First-principles data

We ran HSE06 on the (010) surface of Au3Cu2In in Cmmm (12.9 Å film) (remark: doubtful: it includes the strain energy of another functional's geometry) and found that its surface energy γ is 0.8 J/m². We ran HISS+SOC on a (11-20) film of BaCdOS (about 8 Å thick (on the ordered crystal's own axes)) and found that its ionization energy is 5.6 eV. When the Ba₄N₂HBr (112̄0) surface in R3̄m, #166 (8.0-Å-thick slab) is calculated with HISS, the calculated E_g is 1.7 eV. When the AlZnCu₂Sc₄ (112̄0) surface in R3̄m, #166 (9.3-Å-thick slab) is calculated with PBEsol, the density of states N(E) averaged over approximately E_F ± 0.2 eV is 1.037 states/eV per atom. When the AlCu₂Ni₃ (0001) surface in P3̄m1, #164 (18.5-Å-thick slab) is calculated with PBEsol, the density of states N(E) averaged over approximately E_F ± 0.2 eV is 0.904 states/eV per atom. When Va(Cr)× in CrTi₃N₄ in R3̄m, #166 (32-site supercell, all Δμ = 0 relative to the elemental phases) is calculated with SevenNet-0 (machine-learned potential), the formation energy is 0.7 eV. We ran PBEsol on Fᵢ× in B₂PSb in R3m, #160 (32-site supercell, all Δμ = 0 relative to the elemental phases) and found that its formation energy is -0.2 eV. When a neutral Nb-on-V antisite in TaNb2VN4 in P-6m2 (32-atom cell, from the pure elements) is calculated with HSE06 (remark: doubtful: it includes the strain energy of another functional's geometry), the formation energy is -0.5 eV.